Computed values

an antiparallel bilayer of CdI2-type ZnBr2 on SnSe2 in AbC AcB stacking, sites lettered from the bottom, anions in capitals, strained to a common lattice / r2SCAN+rVV10 (remark: not checked against measurements; rough, as the fitted sliding curve is poor) / interlayer shear mode frequency in the rigid-layer approximation 13.7 cm-1
two-layer MgI2 in parallel orientation (bottom layer AbC, top layer BcA), stacking listed bottom to top, anions in uppercase / optB86b-vdW (remark: not checked against measurements) / interlayer shear mode frequency in the rigid-layer approximation 12.3 cm-1 / interlayer breathing mode frequency in the rigid-layer approximation 26.0 cm-1